DFT results

Q: What does HSE06+SOC give for electrons in AgHgSBr (Pmma, No. 51)?
A: The maximum PF/τ at room temperature is 2.4 ×10¹⁰ W/(m K² s), the maximum PF/τ at 600 K is 6.5 ×10¹⁰ W/(m K² s) and the maximum PF/τ at 900 K is 12 ×10¹⁰ W/(m K² s).